Computed values

r2SCAN run on barium cadmium phosphide BaCd2P2 in P-3m1 finished: mean atomic volume = 25.8 Å³/atom
r2SCAN run on ZnIn2GeN4 in Pc, (230) slab (remark: may be polar) finished: surface energy γ = 1.57 J/m²
r2SCAN run on Mg4Nb2O9 in P-3c1, neutral O vacancy, O-rich finished: defect formation enthalpy ΔH_f = 6.11 eV
r²SCAN+rVV10 run on Ni-Ir compound Ni2Ir in Immm, (051) slab finished: surface energy γ = 2.66 J/m²
HSE06 run on K2NbF6 in P-3m1 finished: computed minimum direct band gap = 2.46 eV, computed fundamental gap including spin–orbit effects = 2.40 eV
r²SCAN+rVV10 run on Ag2ZnGeTeS3 in Cm, neutral vacant Zn site (VZn), μ_Zn at the Zn-rich limit finished: defect formation enthalpy ΔH_f = 2.02 eV
r2SCAN run on AgMg3Al4(HPO4)4(PO4)4·8H2O in P1, (100) slab (remark: may be polar) finished: surface energy γ = 0.64 J/m²
GW (G₀W₀@r²SCAN) run on arsenolite (As4O6), start: r²SCAN finished: computed band gap = 6.61 eV [experimental value: band gap 4.0 eV (senarmontite type)]